Computed values

TiMoGe2Si2 (110) (F222), film thickness 6.3 Å | PBE | surface energy per unit area 1.87 J/m2
LuNbO4 (001) (P2/c), film thickness 10.5 Å | SevenNet-l3i5 (machine-learned potential) | surface energy per unit area 0.81 J/m2
ordered Hg0.5Zn0.5Se (11-20) (P3m1), film thickness 6.2 Å | PET-OMAD-S (machine-learned potential) | surface energy per unit area 0.23 J/m2
KYS2 (11-20) (R-3m), film thickness 4.1 Å | PBE | surface energy per unit area 0.49 J/m2
SrFe2As2 (I4/mmm), (101) surface, 7.5 Å film | PBE (remark: doubtful) | surface energy per unit area 0.95 J/m2
HfZrCN (110) (P4/mmm), film thickness 4.6 Å | PET-OMAD-S (machine-learned potential) | surface energy per unit area 1.60 J/m2
rock-salt TlI (001), film thickness 7.1 Å | revPBE | surface energy per unit area 0.02 J/m2
B3 ZnO (110), film thickness 11.3 Å | MACE-MPA-0+D3(BJ) (machine-learned potential) | surface energy per unit area 1.26 J/m2
Ta2Si (101) (I4/mcm), film thickness 5.8 Å | MACE-MPA-0 (machine-learned potential) | surface energy per unit area 2.56 J/m2
NaGdO2 (001) (I4_1/amd), film thickness 8.0 Å | SevenNet-l3i5 (machine-learned potential) | surface energy per unit area 0.62 J/m2
NaInSe2 (11-20) (R-3m), film thickness 7.9 Å | MACE-MPA-0 (machine-learned potential) | surface energy per unit area 0.26 J/m2
BeCdSSe (11-20) (R3m), film thickness 5.8 Å | PET-OMat-S+D3(BJ) (machine-learned potential) | surface energy per unit area 0.56 J/m2
Mn2PAs (Pmc21), (010) surface, 11.8 Å film | PET-OMat-S (machine-learned potential) | surface energy per unit area 1.76 J/m2
B1 LaS (001), film thickness 14.5 Å | PET-OMat-S (machine-learned potential) | surface energy per unit area 0.52 J/m2
WC-type MoN (P-6m2), (11-20) surface, 7.1 Å film | MACE-MPA-0 (machine-learned potential) | surface energy per unit area 2.08 J/m2
CoNi (11-20) (P-6m2), film thickness 8.6 Å | LDA (remark: doubtful: it includes the strain energy of another functional's geometry) | surface energy per unit area 3.15 J/m2
ordered Ga0.5Al0.5P (11-20) (R3m), film thickness 7.7 Å | PET-OMAD-S (machine-learned potential) | surface energy per unit area 0.95 J/m2
In3GaAs4 (Cm), (010) surface, 6.3 Å film | PBEsol | surface energy per unit area 0.59 J/m2
FeSi-type RhSn (001), film thickness 7.7 Å | PBEsol | surface energy per unit area 1.20 J/m2
PtPdGe2 (010) (P2_1/m), film thickness 7.3 Å | LDA (remark: doubtful: it includes the strain energy of another functional's geometry) | surface energy per unit area 1.51 J/m2
PdPt3 (111) (Pm-3m), film thickness 11.4 Å | PW91 (remark: doubtful: it includes the strain energy of another functional's geometry) | surface energy per unit area 1.45 J/m2
Cd2SSe (Pmn21), (100) surface, 8.3 Å film | LDA | surface energy per unit area 0.43 J/m2
ZrN (P63/mmc), (10-10) surface, 8.2 Å film | LDA | surface energy per unit area 2.57 J/m2
corundum-type In2O3 (10-11), film thickness 6.9 Å | PBEsol (remark: doubtful: it includes the strain energy of another functional's geometry) | surface energy per unit area 0.94 J/m2
InAlO3 (11-20) (R3m), film thickness 8.2 Å | r2SCAN (remark: doubtful: it includes the strain energy of another functional's geometry) | surface energy per unit area 1.49 J/m2
BaSrF2Cl2 (Imma), (110) surface, 8.6 Å film | PBE | surface energy per unit area 0.36 J/m2
WC-type MoP (11-20), film thickness 4.8 Å | LDA | surface energy per unit area 2.70 J/m2
Cu (111), film thickness 8.4 Å | PBE | surface energy per unit area 1.29 J/m2; vs experimental value: Cu (Fm-3m): mean surface energy 1.6 J/m² (solid just below melting point, approximate)
Au3CuSn4 (100) (C2/m), film thickness 11.0 Å | PET-OMAD-S (machine-learned potential) | surface energy per unit area 0.95 J/m2
Pd2TeS3 (P21), (001) surface, 18.6 Å film | PBE (remark: doubtful: the cells may differ in a second way, such as a distortion that only some of them made, so their differences needn't come from the stated change) | surface energy per unit area -0.35 J/m2
Ni3Fe (100) (I4/mmm), film thickness 7.1 Å | EAM (force field) | surface energy per unit area 1.78 J/m2
NaZnAs (100) (P4/nmm), film thickness 8.2 Å | vdW-DF-cx (remark: doubtful: it includes the strain energy of another functional's geometry) | surface energy per unit area 0.74 J/m2